DFT results

formula	space group	case	theory	remark	result
CH2CCC on Ni/Si-terminated NiSi(111) in the presence of preadsorbed silicon (13.0 × 10¹⁴ atoms/cm²)	-	slab area 1.16 × 10⁻¹⁴ cm² per cell	rev-vdW-DF2	the surface itself rearranges	q_ads (Bader) -3.32 e; work function change upon adsorption, ΔΦ -0.04 eV; highest harmonic vibrational frequency of the adsorbate 2967 1/cm
amorphous In-Ga-Zn-O (In:Ga:Zn = 2:3:1)	-	defect-free quenched configuration #1	r²SCAN ΔSCF	such values missed their lab check; a learned potential made the glass	mean O 1s − In 3d core-level binding energy difference minus that of crystalline In2O3 0.29 eV; change in mean [BE(O 1s) − BE(Ga 2p)] vs. crystalline β-Ga2O3 -0.36 eV; mean O 1s − Zn 2p core-level binding energy difference minus that of crystalline ZnO -0.10 eV
HfZrO4	Pc, #7	copper-on-hafnium substitution (Cu_Hf), polar orthorhombic phase, Hf and Zr in alternate (001) planes, charge 0, spin 3/2, about C1 symmetry, nucleus: O with 1 Cu at 2.03 Å, 1 Hf at 2.36 Å and 1 Zr at 2.37 Å, 2.03 Å from the atom with the most spin	HSE06	a lower, rearranged state exists	¹⁷O principal hyperfine coupling constant (smallest in magnitude) 0.73 MHz; ¹⁷O A-tensor eigenvalue of intermediate magnitude 18.7 MHz; largest-magnitude principal value of the ¹⁷O hyperfine tensor -111 MHz; core contribution to the ¹⁷O Fermi contact term 41.9 MHz
amorphous Al2O3 with 7.2 OH groups/nm²	-	surface O atom (bonded to 2 H and Al; donating an H bond to Br; 0.1 Å below the adsorbate-free surface's top heavy atom) beside reacted HBr (split into Br (with no bond to the surface) and H (on O)), surface coverage 0.90 nm⁻²	r²SCAN ΔSCF on r²SCAN+rVV10 geometries	its lab check passed, but had no case like this; one small patch, and a learned potential made the glass; the surface is metastable, as it has a lower form; other products may be lower	oxygen 1s ionisation energy referred to the adsorbate-free surface's vacuum level after calibration against a single measured line 539.46 eV; ΔEB(O 1s) relative to the substrate line 3.43 eV; ΔBE_initial(O 1s) vs. substrate peak 2.28 eV; screening component of the substrate-referenced oxygen 1s binding-energy shift 1.15 eV
gas-phase dissociation (SiMe2OMe)2O⁻ (in loosely held pieces) → (CH3)2SiOSi(CH3)2OCH3 + OCH3⁻	-	parent molecule: 1,3-dimethoxytetramethyldisiloxane	ωB97M-V//ωB97X-D3(BJ)	not checked against measurements; the ion is at best metastable	dissociation energy D_0 3.38 eV
amorphous InGaZnO4 with a low mass density of 4.75 g cm⁻³	-	Zn atom (neighbours O at 1.92, 1.97 and 2.01 Å; nearest metal In at 2.77 Å; 5.1 Å from the defect) at an O vacancy (charge +1; the missing O was bonded to 2 In, 1 Ga and 1 Zn; nearest metals Ga at 1.9 Å, Zn at 2.4 Å, In at 2.7 Å, In at 2.8 Å and Zn at 3.4 Å)	r2SCAN	a learned potential made the glass; this form is never the stable one in HSE06	s-orbital spin population in the atom's PAW sphere 0.054 electrons; l = 1 projected spin population in the atom's PAW augmentation sphere 0.056 electrons; on-site d spin population (PAW sphere) 0.009 electrons
bare RuAl(110) surface	-	surface Al atom (bonded to 6 Ru and 4 Al, and to Br of the adsorbate; 0.1 Å below the adsorbate-free surface's top heavy atom; one of 2 alike) beside reacted SiBr4 (split into BrSi (on Ru), 2 × Br (on Al and Ru) and Br (on Ru)), surface coverage 1.00 nm⁻²	PBEsol ΔSCF on r²SCAN+rVV10 geometries	its lab check passed, but had no case like this; other products may be lower	ΔEB(Al 2p3/2) relative to the substrate line 0.68 eV
wurtzite-structure GaN	-	film orientation (0001), biaxial strain ε = -1%	r2SCAN	not checked against measurements	square of the thickness-mode electromechanical coupling factor kt 1.0 %
isolated system of one neutral calcium atom and one neutral bismuth atom	-	b = 0 trajectory on the lowest electronic state found, as a function of relative translational energy	scalar-relativistic CCSD(T)	not checked against measurements; lacks spin-orbit coupling, which matters here	distance of closest approach r0 at E = 3 eV 2.164 Å; distance of closest approach r0 at E = 10 eV 1.835 Å; distance of closest approach r0 at E = 30 eV 1.524 Å; distance of closest approach r0 at E = 100 eV 1.192 Å
gaseous FeCpH	-	name: (cyclopentadienyl)hydridoiron	CCSD(T)//ωB97X-D3(BJ)	not checked against measurements	ionisation energy (vertical) 8.04 eV; ionization energy (adiabatic, cation rearranged) 7.94 eV; vertical first electron affinity 0.67 eV; adiabatic electron affinity 0.71 eV; anion VDE 0.72 eV
H3PO4-assisted hydrolysis of the Si–N bond in the SiCN cluster model Si(OH)3-NHCH3 in aqueous solution	-	3 additional explicit H₂O, etchant at 1 mol L⁻¹, associative reaction path	ωB97M-V/SMD//B3LYP-D4	this method missed its lab check; ωB97M-V's Si-N barriers are far below those from measured etch rates	gas-phase ΔEel part of the activation Gibbs energy at 25 °C 120.0 kJ/mol; contribution of implicit solvation to the free energy of activation at 25 °C -71.0 kJ/mol; ΔZPE term of the free-energy barrier ΔG‡ at 25 °C -8.9 kJ/mol; thermal correction to ΔH‡ at 25 °C (ZPE not included) -0.2 kJ/mol; entropic barrier −TΔS‡ at 25 °C -1.0 kJ/mol
bare (110)-oriented molybdenum surface	-	ordered monolayer of the carboxylic acid C11H5F17O2 (R-COOH → RCOO* + ½ H2, R = 1H,1H,2H,2H-perfluorodecyl), packing density 2.38 molecules/nm², 1 per supercell	rev-vdW-DF2	this kind of calculation missed its lab check; a carboxylate has bent over, and binds through its carbon too	monolayer thickness (top atom of the uncoated surface to top atom of the molecules, excluding H) 11.0 Å